Calculated properties

monoclinic In1 La1 O4 Rb1 Tl1 [P2/m]; HSE06; mean distance from Tl to its 6 nearest neighbours 2.970 Å
monoclinic Bi1 La1 Se4 Tl2 [P2/m]; r2SCAN; mean distance from Tl to its 6 nearest neighbours 3.330 Å
monoclinic Al3 La3 Sn2 Tl1 [Cm]; r2SCAN; mean distance from Tl to its 6 nearest neighbours 3.024 Å; mean distance from Al to its 6 nearest neighbours 2.976 Å